Bi(SeO3)Cl [P212121] was studied in DFT (r2SCAN), where its Bi-site V_zz equals -22.9 ×10²¹ V/m², its asymmetry parameter of the electric field gradient at Bi equals 0.35, its modulus of the bismuth nuclear quadrupole coupling e²Qq/h equals 234 MHz, its highest nuclear quadrupole resonance frequency of bismuth equals 38.6 MHz, its Se-site V_zz equals -35.8 ×10²¹ V/m² and its asymmetry parameter of the electric field gradient at Se equals 0.09.